Calculated properties

B1 lithium chloride, biaxially strained by +3% in the (111) plane; LDA; wavenumber of the lowest-lying optical phonon at the Brillouin zone centre (negative if imaginary) 198.6 1/cm; average high-frequency dielectric constant 3.129; mean long-wavelength refractive index 1.769; signed birefringence (nε − nω) -0.003 [experimental value: unstrained LiCl (Fm-3m): electronic permittivity = 2.8 (square of refractive index); unstrained LiCl (NaCl type, Fm-3m): refractive index = 1.662 (at 589 nm, 291 K)]
Y2ScInN4 [C2/m], +2% biaxial strain in the (100) plane; PBE; wavenumber of the lowest-lying optical phonon at the Brillouin zone centre (negative if imaginary) 95.63 1/cm; average high-frequency dielectric constant 9.580; mean long-wavelength refractive index 3.095
La3ScBr3 [Pm-3m]; PET-OMat-S (machine-learned potential); wavenumber of the lowest-lying optical phonon at the Brillouin zone centre (negative if imaginary) 18.62 1/cm
Ge2Si [C2/m, no. 12], pressurized to 2 GPa; GFN1-xTB (tight binding); wavenumber of the lowest-lying optical phonon at the Brillouin zone centre (negative if imaginary) 67.81 1/cm
MgO2Zn [P3m1, no. 156], under biaxial strain of +3% in the (11-20) plane, other dimensions fixed; MACE-MPA-0 (machine-learned potential); wavenumber of the lowest-lying optical phonon at the Brillouin zone centre (negative if imaginary) 122.0 1/cm
rock-salt TiN [Fm-3m], -1% uniaxial strain along [001]; MEAM (force field); wavenumber of the lowest-lying optical phonon at the Brillouin zone centre (negative if imaginary) 534.6 1/cm
C2N2Nb3Ta [I4/mmm, no. 139], biaxially strained by -1.5% in the (001) plane; PBEsol; wavenumber of the lowest-lying optical phonon at the Brillouin zone centre (negative if imaginary) 87.23 1/cm
BaSb2O6 (barium antimonate) [P-31m, no. 162]; PBEsol; wavenumber of the lowest-lying optical phonon at the Brillouin zone centre (negative if imaginary) 92.77 1/cm
AlH3 [R-3c], -1.6% biaxial strain in the (0001) plane; MACE-MPA-0 (machine-learned potential); wavenumber of the lowest-lying optical phonon at the Brillouin zone centre (negative if imaginary) 333.0 1/cm
Co2NiSi3V3 [P3m1, no. 156]; MACE-MPA-0 (machine-learned potential); wavenumber of the lowest-lying optical phonon at the Brillouin zone centre (negative if imaginary) 84.93 1/cm
MoS2Se2W [P-6m2, no. 187], biaxially strained by -1.5% in the (0001) plane; PET-OMAD-S+D3(BJ) (machine-learned potential); wavenumber of the lowest-lying optical phonon at the Brillouin zone centre (negative if imaginary) 36.91 1/cm
KO (potassium peroxide) [P-62m, no. 189]; PBE; wavenumber of the lowest-lying optical phonon at the Brillouin zone centre (negative if imaginary) 98.59 1/cm; average high-frequency dielectric constant 2.543; mean long-wavelength refractive index 1.595; signed birefringence (nε − nω) 0.068
Hf5Li [P-62m, no. 189]; SevenNet-0 (machine-learned potential); wavenumber of the lowest-lying optical phonon at the Brillouin zone centre (negative if imaginary) 47.79 1/cm
Cd2S3Zn [Imm2, no. 44]; r²SCAN+D4; wavenumber of the lowest-lying optical phonon at the Brillouin zone centre (negative if imaginary) 51.45 1/cm; average high-frequency dielectric constant 5.501; mean long-wavelength refractive index 2.345
CdHgTe2 [P-4m2, no. 115], [100] axis strained uniaxially by +1%; PET-MAD-S 1.6 (machine-learned potential); wavenumber of the lowest-lying optical phonon at the Brillouin zone centre (negative if imaginary) 23.32 1/cm
BaF2 (barium fluoride) [Fm-3m, no. 225], in the SrF2 lattice; PBE (remark: doubtful); wavenumber of the lowest-lying optical phonon at the Brillouin zone centre (negative if imaginary) 282.1 1/cm
hcp magnesium metal [P63/mmc, no. 194], biaxially strained by -1.6% in the (11-20) plane; PET-OMAD-S (machine-learned potential); wavenumber of the lowest-lying optical phonon at the Brillouin zone centre (negative if imaginary) 135.5 1/cm
Sr3Hg [Fm-3m], on the lattice of Sr3In; PW91; wavenumber of the lowest-lying optical phonon at the Brillouin zone centre (negative if imaginary) 21.50 1/cm
TiSiO4 (titanium orthosilicate) [F-43m, no. 216]; PBEsol; wavenumber of the lowest-lying optical phonon at the Brillouin zone centre (negative if imaginary) 18.81 1/cm
Cd3Mg3P4 [P-42m, no. 111]; PET-OMat-S (machine-learned potential); wavenumber of the lowest-lying optical phonon at the Brillouin zone centre (negative if imaginary) -68.77 1/cm
HgSeTeZn [Pmm2, no. 25]; LDA; wavenumber of the lowest-lying optical phonon at the Brillouin zone centre (negative if imaginary) 27.11 1/cm
BeSeTeZn [P3m1, no. 156]; MACE-MPA-0 (machine-learned potential); wavenumber of the lowest-lying optical phonon at the Brillouin zone centre (negative if imaginary) 67.36 1/cm
CuIn2Ni [P2/m, no. 10]; MACE-MPA-0 (machine-learned potential); wavenumber of the lowest-lying optical phonon at the Brillouin zone centre (negative if imaginary) 43.64 1/cm
CdF6Pt [R-3m, no. 166]; SevenNet-0 (machine-learned potential); wavenumber of the lowest-lying optical phonon at the Brillouin zone centre (negative if imaginary) -28.33 1/cm
PbH2 [P42/mnm], at 16 GPa; PET-MAD-S 1.6 (machine-learned potential) (remark: doubtful: it relaxed to a cell whose proportions differ from the given one's by over 8%); wavenumber of the lowest-lying optical phonon at the Brillouin zone centre (negative if imaginary) -502.0 1/cm
CoPdSi4 [P4/mmm, no. 123], biaxially strained by +0.75% in the (001) plane; PBEsol; wavenumber of the lowest-lying optical phonon at the Brillouin zone centre (negative if imaginary) 145.2 1/cm
AsLaSe3 [P21/m, no. 11]; PET-MAD-S 1.6 (machine-learned potential); wavenumber of the lowest-lying optical phonon at the Brillouin zone centre (negative if imaginary) 22.47 1/cm
AlBi3O6 [Imm2, no. 44]; MACE-MPA-0 (machine-learned potential); wavenumber of the lowest-lying optical phonon at the Brillouin zone centre (negative if imaginary) -130.4 1/cm
As2GaIn2P [Cm, no. 8], biaxially strained by +2% in the (001) plane; PBEsol; wavenumber of the lowest-lying optical phonon at the Brillouin zone centre (negative if imaginary) 58.87 1/cm
TaWMo2 [P2/m]; EAM (force field); wavenumber of the lowest-lying optical phonon at the Brillouin zone centre (negative if imaginary) 107.9 1/cm
Mg2CdZnO4 [P4/mmm], -1% biaxial strain in the (100) plane; MACE-MPA-0 (machine-learned potential); wavenumber of the lowest-lying optical phonon at the Brillouin zone centre (negative if imaginary) 88.38 1/cm
RbBe2BO3F2 [R32]; PBEsol; wavenumber of the lowest-lying optical phonon at the Brillouin zone centre (negative if imaginary) 72.64 1/cm; average high-frequency dielectric constant 2.250; mean long-wavelength refractive index 1.500; signed birefringence (nε − nω) -0.081 [experimental value: size of the birefringence = 0.073 (at 694.3 nm)]